First-principles data

compound; case; theory; summed spin population Σρ(Ge) [electrons]; summed spin population Σρ(Si) [electrons]; summed spin population Σρ(Tc) [electrons]
zinc-blende SiGe; Tc substituting for Si, an ordered alloy, charge 0, spin 1/2, about D2d symmetry; HSE; -0.12; 0.04; 1.08